{"formula": "MoO2Cl2 adsorbed on the Ir(111)(2×2)-O surface with O in fcc hollows at 1/4 ML", "case": "undissociated, 0.98 molecules/nm²", "xc": "rev-vdW-DF2", "remark": "not checked against measurements; a bond of the surface opens", "adsorption energy (negative if bound) [eV]": -2.28}
{"formula": "SiI4 adsorbed on α-cristobalite SiO2(101) with 4.9 single silanols per nm²", "case": "coverage 0.61 per nm², intact", "xc": "r2SCAN+rVV10", "remark": "this method missed its lab check", "adsorption energy (negative if bound) [eV]": -0.64}
{"formula": "CF3COOH adsorbed on 4H-SiC(0001), with one OH on each top Si atom", "case": "coverage 1.02 per nm², intact", "xc": "HSE06-D3//r2SCAN+rVV10", "remark": "not checked against measurements; an idealized termination", "adsorption energy (negative if bound) [eV]": -0.66}
{"formula": "HNEt2 adsorbed on bare Ge(100), with buckled dimers (p(2×2))", "case": "undissociated, 0.78 molecules/nm²", "xc": "r2SCAN+rVV10", "remark": "this method missed its lab check", "adsorption energy (negative if bound) [eV]": -1.63}
{"formula": "MeOH adsorbed on bare monoclinic ZrO2(-111)", "case": "undissociated, 0.75 molecules/nm²", "xc": "r2SCAN+rVV10", "adsorption energy (negative if bound) [eV]": -1.44}
{"formula": "atomic O adsorbed on β-Si3N4(10-10) with 4.5 NH2 and 4.5 NH per nm²", "case": "coverage 0.76 per nm²", "xc": "HSE06-D3//r2SCAN+rVV10", "remark": "not checked against measurements; at best metastable, as a reacted form is lower in r2SCAN+rVV10; a bond of the surface opens", "adsorption energy (negative if bound) [eV]": -2.61, "adsorption energy (against half a free O2 molecule) [eV]": 0.10}
{"formula": "aniline adsorbed on clean Cu(100)", "case": "undissociated, 0.99 molecules/nm²", "xc": "r2SCAN+rVV10", "remark": "this method missed its lab check", "adsorption energy (negative if bound) [eV]": -1.42}
{"formula": "TaCl5 adsorbed on bare TiN(100)", "case": "coverage 0.86 per nm², intact", "xc": "rev-vdW-DF2", "remark": "the same calculation in r2SCAN+rVV10 missed its lab check", "adsorption energy (negative if bound) [eV]": -4.09}
{"formula": "Al(acac)3 on the hydroxylated α-Al2O3(0001) surface with 15.3 bridging OH per square nanometre", "case": "undissociated, 0.73 molecules/nm²", "xc": "r2SCAN+rVV10", "remark": "not checked against measurements", "adsorption energy (negative if bound) [eV]": -1.01}
{"formula": "adsorption structure of MoF6 on bare, non-hydroxylated m-HfO2(-111)", "case": "undissociated, 0.76 molecules/nm²", "xc": "r2SCAN+rVV10", "remark": "not checked against measurements; at best metastable, as a reacted form is lower in r2SCAN+rVV10", "adsorption energy (negative if bound) [eV]": -2.81}
{"formula": "SiBr3I surface species on an WSi2(112) slab (tetragonal, Si-terminated)", "xc": "rev-vdW-DF2", "remark": "this method missed its lab check; an adsorbate has partly split", "adsorption energy (negative if bound) [eV]": -1.11, "formation energy (against HBr(g), SiH4(g), HI(g) and H2(g)) [eV]": -4.02}
{"formula": "TiBr4 adsorbed on the Cl-precovered Si-terminated C54-TiSi2(111) surface (10.3 Cl/nm²)", "case": "surface cell area 1.36 nm²", "xc": "optB88-vdW//rev-vdW-DF2", "remark": "the same calculation in rev-vdW-DF2 missed its lab check on clean surfaces; the surface itself rearranges; the layer rearranges into a lower form than its reference; it may split as it lands; the layer has a lower arrangement that the search missed; may include a further rebuilding of the surface", "adsorption energy (negative if bound) [eV]": -0.56}
{"formula": "Si2Cl6 adsorbed on Si(100)-(2×1), with one Cl on each dimer atom", "case": "coverage 0.85 per nm², intact", "xc": "HSE06-D3//r2SCAN+rVV10", "remark": "not checked against measurements", "adsorption energy (negative if bound) [eV]": -0.51}
{"formula": "PF3 adspecies on the Si-terminated (011) surface of PtSi (cell axes b < a < c)", "xc": "optB88-vdW//rev-vdW-DF2", "remark": "the same calculation in rev-vdW-DF2 missed its lab check", "adsorption energy (negative if bound) [eV]": -0.45, "formation energy (against HF(g), PH3(g) and H2(g)) [eV]": -1.99}
{"formula": "NH3 on clean GaAs(110)", "case": "undissociated, 0.74 molecules/nm²", "xc": "rev-vdW-DF2//r2SCAN+rVV10", "remark": "the same calculation in r2SCAN+rVV10 missed its lab check", "adsorption energy (negative if bound) [eV]": -1.15}
{"formula": "C2H2 adsorbed on the clean Rh(111) surface", "case": "undissociated, 1.01 molecules/nm²", "xc": "r2SCAN+rVV10", "remark": "this method missed its lab check", "adsorption energy (negative if bound) [eV]": -3.10}